compound	case	method	remark	result
reaction Mo(CH2CHCH2)Cp(CO)2* → Mo(CH2CHCH2)Cp(CO)* + CO* on Mo(110) precovered with 11.4 H per nm²	1.75 nm² surface supercell	harmonic transition-state theory on optB88-vdW//rev-vdW-DF2	the same calculation in rev-vdW-DF2 missed its lab check on clean surfaces' barriers; an adsorbed state may be short-lived; the barrier may be far too high, as the top wasn't joined to the reactant; no saddle, as the path falls straight to the products; may be too fast, as any rise to the separated fragments isn't counted	200 °C forward rate constant, log10(k/s⁻¹) 7.3; 300 °C forward rate constant, log10(k/s⁻¹) 8.4; 400 °C forward rate constant, log10(k/s⁻¹) 9.2
iodine loss from adsorbed SiBrI (SiBrI* → SiBr* + I*) on the Si/Ti-terminated C54-TiSi₂(131) slab with bulk axes a < b < c	-	harmonic transition-state theory on optB88-vdW//rev-vdW-DF2	the same calculation in rev-vdW-DF2 missed its lab check on barriers; a bond is so stretched that an adsorbate may be little more than its pieces; the saddle has no imaginary mode on a rigid slab; further bonds break past the saddle	200 °C forward rate constant, log10(k/s⁻¹) 10.7; 300 °C forward rate constant, log10(k/s⁻¹) 11.3; 400 °C forward rate constant, log10(k/s⁻¹) 11.7
the reaction MoBr* → Mo* + Br* on Si-terminated Mo3Si(110) precovered with 14.8 Si per nm²	1.35 nm² cell	harmonic transition-state theory on r2SCAN+rVV10//rev-vdW-DF2	the same calculation in rev-vdW-DF2 missed its lab check on clean surfaces' barriers; the surface itself rearranges; the layer has a lower arrangement that the search missed; the layer rearranges into a higher form than its reference, and a lower one may exist	200 °C forward rate constant, log10(k/s⁻¹) 3.1; 300 °C forward rate constant, log10(k/s⁻¹) 4.9; 400 °C forward rate constant, log10(k/s⁻¹) 6.2; 300 °C reverse rate constant per site at unit coverages, log10(k/s⁻¹) 13.1
the reaction TaI5* → TaI4* + I* on Si-terminated TaSi2(10-12) precovered with 7.9 Cl per nm²	1.53 nm² cell	harmonic transition-state theory on optB88-vdW//rev-vdW-DF2	the same calculation in rev-vdW-DF2 missed its lab check on clean surfaces' barriers; the surface itself rearranges; the layer rearranges into a lower form than its reference; an adsorbed state may be short-lived; counts from the reactant's rearranged layer; the top may be too high, as its layer is in a higher form than the reactant's; may include a further rebuilding of the surface; only an estimate, as no saddle converged; may be too fast, as any rise to the separated fragments isn't counted	200 °C forward rate constant, log10(k/s⁻¹) 3.7; 300 °C forward rate constant, log10(k/s⁻¹) 5.2; 400 °C forward rate constant, log10(k/s⁻¹) 6.3
CH₃CH₂I* dissociation into CH₃CHI* + H* on the Rh(111) surface at an acac coverage of 1.9 nm⁻²	1.57 nm² cell, acac: acetylacetonate	harmonic transition-state theory on r2SCAN+rVV10//rev-vdW-DF2	the same calculation in rev-vdW-DF2 missed its lab check on clean surfaces' barriers; the slab's lower magnetic state isn't used	200 °C forward rate constant, log10(k/s⁻¹) 5.6; 300 °C forward rate constant, log10(k/s⁻¹) 6.7; 400 °C forward rate constant, log10(k/s⁻¹) 7.5; 300 °C reverse rate constant per site at unit coverages, log10(k/s⁻¹) 6.2
SiF₂I₂* dissociation to SiFI₂* + F* on the Ti₅Si₃(0001) surface exposing both Si and Ti	-	harmonic transition-state theory on r2SCAN+rVV10//rev-vdW-DF2	the same calculation in rev-vdW-DF2 missed its lab check on barriers; run without spin, with rev-vdW-DF2's change with spin added; the program warned about an electronic state; an adsorbate has partly split; the barrier may be too low, as DFT didn't follow the whole path; it probably has a faster way to split	200 °C forward rate constant, log10(k/s⁻¹) 10.0; 300 °C forward rate constant, log10(k/s⁻¹) 10.5; 400 °C forward rate constant, log10(k/s⁻¹) 10.8
SiH₄* + Br* → SiH₃* + HBr* step on Si-terminated WSi₂(112) (tetragonal phase) at 6.4 nm⁻² Br precoverage	1.24 nm² surface supercell	harmonic transition-state theory on r2SCAN+rVV10//rev-vdW-DF2	the same calculation in rev-vdW-DF2 missed its lab check on clean surfaces' barriers; the surface itself rearranges; the layer rearranges into a higher form than its reference, and a lower one may exist; the layer has a lower arrangement that the search missed; the barrier may be too high, as the path starts above the reactants' lowest state	log10 of the forward rate constant in s⁻¹ at 200 °C, per site at unit coverages -13.7; log10 of the forward rate constant in s⁻¹ at 300 °C, per site at unit coverages -9.3; log10 of the forward rate constant in s⁻¹ at 400 °C, per site at unit coverages -6.1
reaction SiI* + H* → HI* + Si* on Si-terminated NiSi2(111) precovered with 15.6 Si per nm²	1.15 nm² surface supercell	harmonic transition-state theory on RPBE//rev-vdW-DF2	the surface itself rearranges; no saddle, and the path may rise further	log10 of the forward rate constant in s⁻¹ at 200 °C, per site at unit coverages -3.0; log10 of the forward rate constant in s⁻¹ at 300 °C, per site at unit coverages -0.2; log10 of the forward rate constant in s⁻¹ at 400 °C, per site at unit coverages 1.8
reaction Ni(Cp)* + H* → Ni* + CpH* on Al-terminated Ni2Al3(10-11)	-	harmonic transition-state theory on RPBE//rev-vdW-DF2	the saddle is only one stage's, and another may be higher; DFT didn't follow the whole path	log10 of the forward rate constant in s⁻¹ at 200 °C, per site at unit coverages -16.2; log10 of the forward rate constant in s⁻¹ at 300 °C, per site at unit coverages -11.6; log10 of the forward rate constant in s⁻¹ at 400 °C, per site at unit coverages -8.3; 300 °C reverse rate constant per site at unit coverages, log10(k/s⁻¹) -1.0
the reaction CHCHCHCHCHC* → CCHCHCHCHC* + H* on Al/Ru-terminated RuAl(110)	-	harmonic transition-state theory on rev-vdW-DF2	this method missed its lab check on barriers	200 °C forward rate constant, log10(k/s⁻¹) 10.3; 300 °C forward rate constant, log10(k/s⁻¹) 10.9; 400 °C forward rate constant, log10(k/s⁻¹) 11.3; 300 °C reverse rate constant per site at unit coverages, log10(k/s⁻¹) 6.9
the reaction HCOOH* → HCO* + OH* on Ru(0001) precovered with 2.0 CH2CHCHCH2 per nm²	1.02 nm² cell	harmonic transition-state theory on optB88-vdW//rev-vdW-DF2	the same calculation in rev-vdW-DF2 missed its lab check on clean surfaces' barriers	200 °C forward rate constant, log10(k/s⁻¹) 8.9; 300 °C forward rate constant, log10(k/s⁻¹) 9.5; 400 °C forward rate constant, log10(k/s⁻¹) 10.0
the reaction Co(cyclo[CCHCHCHCH])(Cp)* → Co(Cp)* + cyclo[CCHCHCHCH]* on Co(0001)	-	harmonic transition-state theory on optB88-vdW//rev-vdW-DF2	the same calculation in rev-vdW-DF2 missed its lab check on barriers; an adsorbate's ring lies on the surface, and has nearly left its metal; the saddle has no imaginary mode on a rigid slab	200 °C forward rate constant, log10(k/s⁻¹) 5.3; 300 °C forward rate constant, log10(k/s⁻¹) 6.7; 400 °C forward rate constant, log10(k/s⁻¹) 7.6